- HfW2TiO8 (space group Imm2): TASK calculated bandgap 0.0 eV
- Al3Ni (space group Pmmm): PBEsol+DMFT calculated bandgap 0.0 eV; vs observed: Al3Ni (Pnma): band gap = 0 eV (metallic, no gap)
- ZnRu3 (space group P4/mmm): r2SCAN meta-GGA calculated bandgap 0.0 eV
- AuYP (space group P-6m2): HSE06 hybrid DFT calculated bandgap 0.0 eV
- PbPtF6 (space group R-3): r2SCAN0 calculated bandgap 5.4 eV
- La2O3 (space group P42/mcm): HSE06 hybrid DFT calculated bandgap 2.5 eV; vs observed: La2O3 (P-3m1): band gap = 6.0 eV (indirect, approximate)
- RbAg2Cl3 (space group Immm): HSE06 hybrid DFT calculated bandgap 2.9 eV
- CdHgS2 (space group Cm), constrained to the HgZnS2 lattice: HSE06 hybrid DFT (remark: doubtful: this method may have relaxed the cell to another structure than the given one) calculated bandgap 1.4 eV